Computed values

atomic nitrogen (one atom) on free-standing pristine ML 1H-MoS2 (at the top of the permeation barrier) was studied in HSE06-D3(BJ) on r2SCAN+rVV10 geometries (remark: bonds of the sheet break open), where its total spin magnetic moment equals 1 μ_B and its computed HOMO–LUMO gap at the Γ point in a periodic sheet of 81 atoms equals 1.43 eV. solid C16H48SSi8 (SMILES C[Si](C)(C)[Si]1([Si](C)(C)C)S[Si]([Si](C)(C)C)([Si](C)(C)C)[Si](C)(C)[Si]1(C)C) (molecular solid, space group: P2/c, formula units per primitive cell: 2) was studied in r2SCAN+rVV10//rev-vdW-DF2 (remark: the same calculation in rev-vdW-DF2 missed its lab check on differences between like compounds), where its static-lattice sublimation energy equals 134.0 kJ/mol and its ΔH_sub(298 K) estimated as ΔE_static − 2RT equals 129.1 kJ/mol. a coherent epitaxial Ir film on Pt(111) was studied in DFT (PBEsol) (remark: the same calculation in r2SCAN+rVV10 missed its lab check on wetting), where its energy per atom to add ML 1, referenced to strain-free bulk metal (negative if wetting) equals 0.57 eV, its formation energy per atom of monolayer 2 relative to the unstrained bulk metal equals -0.09 eV, its formation energy per atom of monolayer 3 relative to the unstrained bulk metal equals 0.00 eV, its first-monolayer wetting energy per unit area relative to the bulk metal (negative = wetting) equals 1.36 J/m², its binding energy per atom of the first monolayer relative to free atoms (positive = bound) equals 7.81 eV and its E_buried − E_overlayer per film atom, for the first monolayer under the top substrate layer equals -0.41 eV. interstitial O at the coincidence interface of Si-terminated NiSi2(111) with Ti-terminated TiN(111) (one solute atom per 0.88 nm², matched at 7:12 surface cells, rotated by 10.9°, TiN strained by -2.8% and -2.8%) was studied in DFT (r2SCAN) (remark: not checked against measurements; an idealized interface, with no sites tried inside the TiN; the conductor would break within itself first), where its free-surface segregation energy from an interstitial site in bulk NiSi2 (negative if bound), solute on the NiSi2 fracture surface equals -1.43 eV. Within r2SCAN+rVV10, a single oxygen atom adsorbed on the clean β-Ga2O3(010) surface (coverage of 0.73 nm⁻²) (remark: the gap nearly closes, so it's sensitive to the cell and method; the surface is metastable, as it has a lower form) is found to have a shortest bond from adsorbate O to surface Ga of 1.93 Å. Indium-site magnesium (Mg_In) in bixbyite In2O3 in Ia-3 (charge 0, spin 1/2, on the In site with 6 O at a mean 2.19 Å, about C2 symmetry, nucleus: In with 6 O at 2.12 to 2.24 Å, 4.99 Å from the atom with the most spin, mean of 2 alike) was studied in r2SCAN on HSE06 geometries (remark: a lower, rearranged state exists; the isotropic part lacks core polarization), where its A_iso(¹¹⁵In) equals -13.9 MHz and its ¹¹⁵In anisotropic HF coupling A_aniso (A∥ = A_iso + 2A_aniso) equals 0.57 MHz. The reaction [C4H9S]* + MoO2Cl2 → Cl* + [C4H9S]MoO2Cl at a full inhibitor layer of butanethiol (bound by BuSH → C4H9S* + ½ H2; 6.1 per nm²) on bare Cu(111) (1.48 nm² cell, gas at 10 Pa) was studied in transition-state theory on r2SCAN+rVV10 (remark: not checked against measurements; a lower path may exist; from a constrained structure, not a true saddle; with estimated vibrations), where its Arrhenius activation energy for reaction from the adsorbed state (400 °C) equals 1.88 eV, its base-10 logarithm of the Arrhenius A factor for reaction from the adsorbed precursor state in s⁻¹ at 400 °C equals 12.2, its log k (base 10, k in s⁻¹) for the surface reaction from the adsorbed state at 400 °C equals -1.8 and its log10 of the reactive uptake coefficient at 400 °C equals -15.2. Within r2SCAN+rVV10, a free-standing (001) slab of polar orthorhombic (Pca21) HfO2 with 6 cation layers (polar c axis, 1 HF adsorbed on each surface per 26 Å² cell, surfaces labeled by the as-cut polarization) (remark: not checked against measurements; the film left that phase as it relaxed, and what it became depends on the search) is found to have a mean d(M–O_4c) at the P⁻ surface of 2.17 Å, a Bader charge averaged over O atoms bound to 4 cations on the face with negative polarization charge of -1.34 e, a d_avg(OH–cation) for 2-fold coordination at the negative polar surface of 2.16 Å and an avg. Bader partial charge of OH (bound to 2 cations, negative polar surface) of -0.66 e.